PBE gives Cu₄SnN₄ [P4̄3m] a DOS near EF (about ±0.2 eV) of 0.708 states/eV per atom.

GW (G₀W₀@LDA) predicts that cuprite Cu₂O ((110) biaxial strain, ε = -1.2%) has a calculated band-gap energy of 1.37 eV. When unstrained Cu2O (cuprite, Pn-3m) is measured, the band gap is 2.17 eV.